Computed values

r2SCAN gives a substitutional arsenic impurity at the germanium site in orthorhombic ordered Si0.5Ge0.5 (space group Iba2, no. 45) (1/16 substitution) (remark: doubtful: it includes the strain energy of another functional's geometry) a ΔE_sub of 0.1 eV. vdW-DF-cx gives a substitutional oxygen impurity at the nitrogen site in rock-salt HfN (1/16 substitution) (remark: doubtful: it includes the strain energy of another functional's geometry) a ΔE_sub of -0.6 eV. vdW-DF-cx predicts that a substitutional carbon impurity at the nitrogen site (site 3 of 3) in monoclinic Ti3Nb2N5 (space group C2/m, no. 12) (1/15 substitution) (remark: doubtful: it includes the strain energy of another functional's geometry) has a ΔE_sub of 1.9 eV. MACE-MPA-0 (machine-learned potential) gives a substitutional iodine impurity at the selenium site (site 2 of 2) in trigonal ordered As2Se0.5S0.5 (space group P3m1, no. 156) (1/6 substitution) (remark: doubtful: it includes the strain energy of another functional's geometry) a ΔE_sub of -0.4 eV. r2SCAN predicts that Ge substituting for Si (site 2 of 2) in kyanite (Al2SiO5) (space group P-1) (1 in 4) (remark: doubtful) has a ΔE_sub of 3.7 eV. r2SCAN gives O substituting for N (site 3 of 4) in Ge2SiN4 (space group P21/m) (1 in 16) (remark: doubtful: it includes the strain energy of another functional's geometry) a ΔE_sub of 0.1 eV. SevenNet-l3i5 (machine-learned potential) predicts that a substitutional gallium impurity at the silicon site in tetragonal ordered Sn0.1Si0.4Ge0.5 (space group I-4, no. 82) (1/12 substitution) has a ΔE_sub of -0.1 eV. PET-MAD-S 1.6 (machine-learned potential) gives Ge substituting for Si (3-fold site) in SiSn (space group Ama2) (1 in 16) a ΔE_sub of -0.3 eV.